Calculated properties

When AgZn(SeO4)2 (C2/m, monoclinic) is calculated with DFT (r2SCAN), the E_form is -0.7 eV per atom.